First-principles data

Crystal  Symmetry  Case  Theory  Remark  Result
2H-AlN  -  calcium substitutional on aluminum complexed with a gallium substitutional on aluminum (CaAl–GaAl), charge +1, spin 1, about C1 symmetry, nucleus: Ca with 5 N at 2.16 to 2.86 Å, part of the defect, 2.22 Å from the atom with the most spin  PBEsol on HSE06 geometries  the isotropic part lacks core polarization  isotropic hyperfine coupling constant a_iso of ⁴³Ca 4.66 MHz; anisotropic ⁴³Ca hyperfine constant b (A∥ = a + 2b) 3.39 MHz
RC for the gas-phase protolysis NiCl2 + (CH3)3CNH2 → Ni((CH3)3CNH)Cl + HCl  -  2S+1 = 3  ωB97X-D3(BJ)  -  length of the Ni–Cl bond that is cleaved in the reaction 2.15 Å; Mayer bond order for the nickel–chlorine bond that undergoes cleavage in the reaction 0.94; length of the H–N bond that is cleaved in the reaction 1.02 Å; Mayer bond order for the hydrogen–nitrogen bond that undergoes cleavage in the reaction 0.96; d(Ni–N) for the bond formed by the reaction 2.03 Å; Mayer bond order (MBO) of the Ni–N bond created during the reaction 0.50
amorphous SiO2 surface model (OH coverage = 4.1 nm⁻²)  -  band of the C-C stretch of CH bonded to two C and Hf (one mode per cell) at the reacting site before the step O-H* + (O)2Hf(C5H5)(NMe2)* → (O)3Hf(C5H5)* + HNMe2 (earlier: HfCp(NMe2)3 binds at O-H and loses NMe2 as HNMe2, then the grafted group loses NMe2 as HNMe2 to another O-H), cell area 1.5 nm²  r2SCAN+rVV10  not checked against measurements; one small patch, and a learned potential made the glass  infrared intensity per cell for polarization perpendicular to the surface 2.8 km/mol
amorphous InGaZnO_x (In/Ga/Zn molar ratio 3/2/1)  -  O atom (of a hydroxyl; neighbours Ga at 1.96 Å (which has 4 O), In at 2.17 Å (6 O); H at 0.973 Å; 0.97 Å from the defect) at interstitial H (charge -1; as a hydroxyl; nearest metals Ga at 2.5 Å, In at 2.6 Å, Zn at 2.6 Å, Zn at 3.0 Å and In at 3.1 Å)  LAK ΔSCF on r2SCAN geometries  a learned potential made the glass; it may ionize in a larger cell; metals trap two of the electrons, and in HSE06 such forms are almost never as stable as charge +1; includes a lasting rearrangement of the glass; without the cell's charged background, about 0.2 eV higher per unit of positive charge  XPS chemical shift ΔEb of the O 1s level relative to its mean in the defect-free film 1.93 eV
Ga-Zn-O in the amorphous phase (Ga:Zn at. ratio 2:1)  -  O atom (bonded to 1 Ga and 3 Zn; 3.50 Å from the defect) at interstitial H (charge -1; as a hydroxyl; nearest metals Ga at 2.4 Å, Ga at 2.6 Å, Ga at 2.8 Å, Ga at 2.9 Å and Ga at 3.1 Å)  LAK on r2SCAN geometries  such values missed their lab check; a learned potential made the glass; metals trap two of the electrons  ¹⁷O quadrupole coupling constant (C_Q) -3.21 MHz
gas-phase dissociative ionization e⁻ + BH2(SMe) → BH2 + SMe⁺ (rearranged) + 2 e⁻  -  -  CCSD(T)//ωB97X-D3(BJ)  not checked against measurements  minimum energy thermochemically required for the reaction at 0 K 12.63 eV
hydroxylated monoclinic HfO2(-111), with 2.3 terminal OH and 2.3 bridging OH per nm²  -  Cl atom (bonded to Hf of the surface) of intact adsorbed SOCl2, coverage 0.76 per nm²  PBEsol ΔSCF on r2SCAN+rVV10 geometries  not checked against measurements; partly dissociated, with a bond stretched by over 18%; at best metastable, as a reacted form is lower  Cl 2p3/2 binding energy shift relative to Cl bonded to S in gas-phase SOCl2 -3.20 eV
Br-passivated 2×1 Si(100) surface with each dimer atom capped by a single Br  -  one impact of a neutral 25 eV F atom, straight down the normal, aimed 0.93 Å off the Br atom sitting 2.1 Å above the top and 0.70 Å off the Si atom at the top, slab at 0 K, depth measured downward from the host's highest atom, negative above  r2SCAN molecular dynamics  one trajectory, not a mean  Ek(slab) after 0.6 fs 0.00 eV; Ek(slab) after 4.5 fs 0.00 eV; Ek(slab) after 8.4 fs 0.00 eV; Ek(slab) after 12.3 fs 0.01 eV; Ek(slab) after 16.6 fs 0.88 eV; Ek(slab) after 21.6 fs 4.55 eV
cubic BAs  F-43m  antisite arsenic on the boron sublattice complexed with antisite arsenic on the boron sublattice (AsB–AsB), lowest-energy structure taken separately for each charge  DD-r2SCAN  the spin is unsure; the pair may not be bound; not checked against measurements  (2+/+) double donor level above the valence band 0.68 eV; pressure coefficient of the (+2/+1) charge transition level with respect to the valence band edge -8 meV/GPa; pressure dependence of the (+2/+1) level depth below EC, d(EC − ET)/dP 1 meV/GPa
InN  P63mc  cleavage fracture on (10-10) planes, WZ, layer spacing at cut 2.05 Å, both faces In–N terminated  DFT-r2SCAN  not checked against measurements  relaxed cleavage energy (sum over both faces, 1×1 cell) 2.89 J/m2; rigid decohesion energy (sum over both surfaces, no relaxation) 3.42 J/m2; σ_max of the rigid traction–separation curve 25.1 GPa; displacement jump at peak traction 0.45 Å; rigid W_sep per broken bond 2.17 eV
gas-phase formation of Ga(CH3)Cl2 and CH4 from Ga(CH3)2Cl and HCl by protonolysis  -  -  ωB97X-D3(BJ)  -  Ga-Cl bond length in the first product (bond formed by the reaction) 2.13 Å; MBO of the newly formed Ga–Cl bond in product 1 1.12; Ga Hirshfeld charge (first product) 0.52 e; H-C bond length in the second product (bond formed by the reaction) 1.10 Å; Mayer bond order of the second product's new hydrogen–carbon bond 1.00
alpha-Al2O3  -  silicon substitutional on aluminum complexed with hydrogen at an interstitial site (Si_Al–H_i), M_tot = 0 μ_B at q = +2, M_tot = 1 μ_B at q = +1  HISS  it has rearranged away from the named sites; one charge is never the lowest (negative U); the pair isn't bound at some charges; other motions may carry the capture; one vibration describes it poorly; from an extrapolated curve; such barriers missed their lab check, and real ones can be far lower  Marcus barrier for valence-band hole capture by the +1 charge state 0.19 eV
scission of surface-bound Ru(CO)3 into surface-bound Ru(CO)2 and CO on the Al/Ru termination of RuAl(110)  -  -  rev-vdW-DF2  this method missed its lab check  energy barrier for the surface reaction from the adsorbed initial state 0.09 eV
amorphous Ga-Zn oxide (Ga:Zn = 1:2)  -  O atom (bonded to 4 Zn at 1.92 to 1.99 Å), defect-free, quenched sample 7  r2SCAN with semicore states  such values missed their lab check; a learned potential made the glass  ¹⁷O quadrupole coupling constant (C_Q) 1.70 MHz
pristine Mo(110)  -  surface Mo atom (bonded to 10 Mo, and to 3 C of the adsorbate; level with the adsorbate-free surface's top heavy atom) beside intact adsorbed RuCp2, θ = 0.89 nm⁻²  PBEsol ΔSCF on r2SCAN+rVV10 geometries  its lab check passed, but had no case like this; partly dissociated, with a bond stretched by over 18%  binding energy of the Mo 3d5/2 photoemission line (zero at the Fermi level, calibrated using one measured line) 227.69 eV; EB(Mo 3d5/2) − EB(substrate Mo 3d5/2) -0.20 eV
single Ag adatom at a close-packed step of Au(100)  -  -  r2SCAN+rVV10  -  distance to the nearest Au atom at the step's foot 2.74 Å; Bader charge at the foot of the step 0.27 e; absolute Hirshfeld spin moment at the foot of the step 0.00 Bohr magnetons
amorphous InGaZnO_x (In/Ga/Zn molar ratio 1/1/2)  -  Zn atom (bonded to 4 O; 3.72 Å from the defect) at an O vacancy (charge +2; the missing O was bonded to 1 In and 2 Zn; nearest metals Zn at 2.0 Å, Zn at 2.4 Å, In at 2.7 Å, Ga at 3.1 Å and Ga at 3.5 Å)  DFT-r2SCAN  not checked against measurements; a learned potential made the glass; without the cell's charged background, about 0.2 eV higher per unit of positive charge; with the core hole its sign may differ  initial-state Zn 1s core-level shift (CLS) from the mean Zn binding energy in the defect-free film -0.32 eV; initial-state ΔBE(Zn 1s) vs. the same atom without the defect -0.61 eV
Ru(0001), with a quarter layer of O in hcp hollows (2×2)  -  band of the bend of CH bonded to two C and Pt (the 6th highest in wavenumber of 7 such; 2 modes per cell) at the reacting site after the step Pt(MeCp)Me3 → Pt(MeCp)Me2* + Me*, 1.0 nm² cell  rev-vdW-DF2  such values missed their lab check in r2SCAN+rVV10; the product may have lower forms  intensity-weighted harmonic frequency ΣI_iω_i/ΣI_i 850 1/cm
reaction [Ce(HSO4)(H2O)8]³⁺ = [Ce(SO4)(H2O)7]²⁺ + H2O + H⁺ in water  -  ligand, in any protonation state: sulfate  ωB97M-V/SMD//B3LYP-D4 with no outer waters and a literature proton hydration energy  this method missed its lab check; the method's mean absolute error on like measurements is 4.1 log units  −log₁₀ Ka (T = 25 °C) -15.0; standard molar Gibbs energy of reaction at 25 °C -85.5 kJ mol⁻¹
amorphous In-Zn oxide (In:Zn = 1:2)  -  Zn atom (bonded to 3 O; to 4 O without the defect; 1.83 Å from the defect) at an O vacancy holding one H (charge -1; as H on metal; the missing O was bonded to 4 Zn; nearest metals Zn at 1.6 Å, Zn at 1.6 Å, Zn at 1.8 Å, Zn at 2.1 Å and Zn at 3.3 Å)  HSE06 on r2SCAN geometries  such values missed their lab check; a learned potential made the glass; it may ionize in a larger cell; metals trap two of the electrons, and in HSE06 such forms are almost never as stable as charge +1  electric quadrupole interaction constant C_Q(⁶⁷Zn) -17.2 MHz
gaseous BMe2(OiPr)  -  name: isopropoxydimethylborane  binary-encounter-Bethe (BEB) theory on G0W0 levels//ωB97X-D3(BJ)  this method missed its lab check  peak value of the total electron ionisation cross-section Q_ion 18.6 Å²
an N vacancy with added H near the interface of Si3N4 on the polar faces of GaN  -  6.0 Å into the GaN from interface 2, the N face, (000-1), of GaN against Si3N4  HISS  one site in one model; one charge is only metastable; the same calculation in HSE06 missed its lab check  E(0/-1) − EV, with EV of GaN 4.26 eV
Cu  Fm-3m  brittle cleavage along a (111) sheet of Al solutes occupying Cu lattice sites, 9.04 Al atoms/nm² (1 per 2 primitive surface cells), charge-neutral supercell, cleaved between atomic layers 2.06 Å apart  r2SCAN+rVV10 on r2SCAN geometries  the same calculation in r2SCAN missed its lab check  change in relaxed ideal work of fracture per Al atom (energy at the new surface minus that in the bulk, negative if embrittling) -0.32 eV; relative change in relaxed W_sep vs. the pure crystal -12.5 %
C on Si's site near the interface of SiO2 on the polar faces of 4H-SiC (model 3)  -  0.8 Å into the 4H-SiC from interface 1, the Si face, (0001), of 4H-SiC against SiO2, at a site bonded to 3 C + 1 O  DFT-HSE06  one site in one model; this method missed its lab check  effective electron correlation energy, U_eff, of the defect in charge state 0 2.47 eV; effective electron correlation energy, U_eff, of the defect in charge state -1 0.63 eV
In-Zn-O in the amorphous phase (In:Zn at. ratio 2:1)  -  In atom (bonded to 5 O; 3.91 Å from the defect) at interstitial H (charge -1; as H on metal; nearest metals Zn at 1.7 Å, In at 1.9 Å, Zn at 2.8 Å, Zn at 3.0 Å and Zn at 3.4 Å)  DFT-r2SCAN  not checked against measurements; a learned potential made the glass; usually not the lowest form at this charge; includes a lasting rearrangement of the glass; without the cell's charged background, about 0.2 eV higher per unit of positive charge; with the core hole its sign may differ  initial-state In 1s core-level shift (CLS) from the mean In binding energy in the defect-free film 0.10 eV; initial-state ΔBE(In 1s) vs. the same atom without the defect -0.26 eV
ZrO2 (T phase, P42/nmc symmetry)  -  epitaxial constraint: polar phase (101), biaxial strain -3%, orientation chosen by lowest energy for this phase  HSE06 on r2SCAN+rVV10 geometries  the same calculation in r2SCAN+rVV10 missed its lab check  relative energy with respect to the ferroelectric Pca2_1 film 20.2 meV per formula unit
reaction Ir(EtCp)(cod)* → Ir(cyclo[CCH2CH2CHCHCH2CH2CH])(EtCp)* + H* on Ir(100)  -  cod: 1,5-cyclooctadiene  RPBE//rev-vdW-DF2  the reactant is unbound in this method, so this means little  energy barrier for the surface reaction from the adsorbed initial state 0.93 eV
rutile (TiO2)  -  mercury substitutional on titanium (HgTi), M_tot = 0 μ_B at q = +2, M_tot = 1 μ_B at q = +1  DFT-HSE06  one charge is never the lowest (negative U); depends on the cell's size; the host also self-traps holes; such barriers missed their lab check, and real ones can be far lower  classical hole-capture energy barrier from the crossing of the configuration-coordinate curves, initial charge +1 0.00 eV; Marcus barrier for valence-band hole capture by the +1 charge state 0.00 eV
interstitial H in amorphous In-Sn-Zn-O with an In:Sn:Zn atomic ratio of 3:1:2  -  mean across sites  HSE06 (relaxed in HSE06) + transition-state theory with r2SCAN prefactors  a learned potential made the glass; not checked against measurements; in r2SCAN it would probably ionise first at some sites; a larger cell would probably lower r2SCAN's barrier at some sites  log10(k/s⁻¹) of the lowest-barrier metal-to-metal H hop at 100 °C, q = -1 2.6; log10(k/s⁻¹) of the lowest-barrier metal-to-metal H hop at 250 °C, q = -1 5.7
diamond-cubic Ge  Fd-3m  C on Ge's site next to a vacancy of Ge, in its lowest form at each charge  DFT-HSE06  the spin is unsure  (-/2-) double acceptor level above the valence band 0.46 eV; pressure coefficient of the (-1/-2) charge transition level with respect to the valence band edge -4 meV/GPa; pressure dependence of the (-1/-2) level depth below EC, d(EC − ET)/dP 54 meV/GPa
reaction NiCp(NO)* → Ni(NO)* + (Cp)* on Si-terminated NiSi2(111) precovered with 5.2 I per nm²  -  surface cell area 1.15 nm²  RPBE//rev-vdW-DF2  -  transition-state energy relative to the gas-phase reactant 2.06 eV
bare a-InGaZnO4  -  reaction ZnEt2 → ZnEt* + Et* (dissociative adsorption), 1.16 nm² supercell  r2SCAN+rVV10  this method missed its lab check on barriers; no saddle was found; one patch of a glass that a learned potential made; the barrier from the intact adsorbed state is unknown  Ea from the initial state of the path 0.00 eV